Calculated properties

1. RuCl2(CO)3 on Ru(0001) with 3.9 preadsorbed Cl atoms per nm², 1.02 nm² of surface per periodic cell: optB88-vdW//rev-vdW-DF2 (remark: the same calculation in rev-vdW-DF2 missed its lab check on clean surfaces; the layer rearranges into a higher form than its reference, and a lower one may exist) chemisorption or physisorption energy (negative if bound) -4.01 eV
2. EtOH adsorbed on GaN(0001), with three F for every four top Ga atoms, associative (non-dissociative) adsorption at 0.95 nm⁻²: RPBE-D3//r2SCAN+rVV10 (remark: not checked against measurements; the slab has an unscreened polarization field; a bond of the surface opens) E_slab+ads − E_slab − E_ads,free -1.81 eV